Simulation summary

Mo<sub>7</sub>Al<sub>5</sub>N<sub>14</sub> (space group Cmcm, #63), (401)-oriented surface by r2SCAN -> surface energy 2.79 J/m²
GaMg<sub>4</sub>LiF<sub>12</sub> (space group I4<sub>1</sub>md, #109), (100)-oriented surface by r2SCAN -> surface energy 0.75 J/m²
NiMg<sub>4</sub>Cu<sub>4</sub>O<sub>9</sub> (space group C2/m, #12), (80-1)-oriented surface by r2SCAN -> surface energy 0.67 J/m²
NiBa<sub>2</sub>Ge<sub>2</sub> (space group Cmmm, #65), (130)-oriented surface, ISPIN = 1 by r2SCAN -> surface energy 0.60 J/m²